Calculated properties

amorphous InGaZnO4 cooled from the melt at 3 K/ps, O atom (bonded to 3 In and 1 Ga; 3.32 Å from the defect) at an O vacancy (charge +2; the missing O was bonded to 3 In; nearest metals In at 1.9 Å, In at 2.3 Å, In at 2.3 Å, Ga at 3.0 Å and Ga at 3.5 Å) by LAK on r2SCAN geometries (remark: such values missed their lab check; a learned potential made the glass) => ¹⁷O NMR quadrupolar coupling parameter C_Q 2.49 MHz